r²SCAN run on InAsF6 (space group R-3) finished: electron Frohlich coupling = 8.96, hole Frohlich coupling = 22.7, mean longitudinal polar phonon = 20 meV
r2SCAN+rVV10 and r2SCAN run on Cu3TaTe3Se (space group R3m) finished: electron Frohlich coupling = 0.110, electron polaron binding = 2.3 meV, electron polaron mass = 0.99 m_e, hole Frohlich coupling = 0.069, hole polaron binding = 1.5 meV, hole polaron mass = 0.40 m_e
r²SCAN run on ZnScAlS4 (space group Imma) finished: electron Frohlich coupling = 0.858, electron polaron binding = 42 meV, electron polaron mass = 0.44 m_e, hole Frohlich coupling = 1.14, hole polaron binding = 56 meV, hole polaron mass = 0.73 m_e
r²SCAN run on AlSiP (space group R3m) finished: electron Frohlich coupling = 0.175, electron polaron binding = 10 meV, electron polaron mass = 0.37 m_e, hole Frohlich coupling = 0.171, hole polaron binding = 9.9 meV, hole polaron mass = 0.56 m_e
r2SCAN+rVV10 and r2SCAN run on BaLaAgTe3 (space group P21/m) finished: electron Frohlich coupling = 1.39, electron polaron binding = 25 meV, electron polaron mass = 0.62 m_e, hole Frohlich coupling = 1.96, hole polaron binding = 35 meV, hole polaron mass = 1.3 m_e
r²SCAN run on CaAl2SiN4 (space group Pmn21) finished: electron Frohlich coupling = 0.947, electron polaron binding = 92 meV, electron polaron mass = 0.51 m_e, hole Frohlich coupling = 3.17, mean longitudinal polar phonon = 95 meV
r²SCAN run on Rb2NaHoF6 (space group I4/m) finished: electron Frohlich coupling = 5.50, mean longitudinal polar phonon = 33 meV
r²SCAN run on ordered In0.125Al0.875N (space group Cm) finished: electron Frohlich coupling = 0.667, electron polaron binding = 71 meV, electron polaron mass = 0.34 m_e, hole Frohlich coupling = 2.01, hole polaron binding = 216 meV, hole polaron mass = 3.9 m_e
r²SCAN run on Y3O4Cl (space group Cmcm) finished: electron Frohlich coupling = 3.06, electron polaron binding = 138 meV, electron polaron mass = 1.0 m_e, hole Frohlich coupling = 5.94, mean longitudinal polar phonon = 43 meV
r²SCAN run on brannerite-type ZnV2O6 finished: electron Frohlich coupling = 3.46, electron polaron binding = 222 meV, electron polaron mass = 6.1 m_e, hole Frohlich coupling = 2.61, hole polaron binding = 173 meV, hole polaron mass = 2.7 m_e
r2SCAN+rVV10 and r2SCAN run on AgIn5Te4Se4 (space group P-42m) finished: electron Frohlich coupling = 0.302, electron polaron binding = 5.8 meV, electron polaron mass = 0.11 m_e, hole Frohlich coupling = 1.06, hole polaron binding = 21 meV, mean longitudinal polar phonon = 19 meV
r²SCAN run on Sr2Cu2TeSF2 (space group P4mm) finished: electron Frohlich coupling = 1.39, electron polaron binding = 44 meV, electron polaron mass = 0.48 m_e, mean longitudinal polar phonon = 31 meV
r²SCAN run on MgAl2SnO6 (space group R3) finished: electron Frohlich coupling = 1.58, electron polaron binding = 145 meV, electron polaron mass = 0.55 m_e, mean longitudinal polar phonon = 90 meV
r2SCAN+rVV10 and r2SCAN run on AgCd2GaSe2S2 (space group Cm) finished: electron Frohlich coupling = 0.453, electron polaron binding = 12 meV, electron polaron mass = 0.15 m_e, hole Frohlich coupling = 0.920, hole polaron binding = 24 meV, mean longitudinal polar phonon = 26 meV
r²SCAN run on ZnBeSe2 (space group Pmn21) finished: electron Frohlich coupling = 0.579, electron polaron binding = 24 meV, electron polaron mass = 0.40 m_e, hole Frohlich coupling = 0.783, hole polaron binding = 33 meV, mean longitudinal polar phonon = 42 meV
r2SCAN+rVV10 and r2SCAN run on Sr3SiO (space group Imma) finished: electron Frohlich coupling = 0.398, electron polaron binding = 13 meV, electron polaron mass = 0.15 m_e, hole Frohlich coupling = 0.398, hole polaron binding = 13 meV, hole polaron mass = 0.15 m_e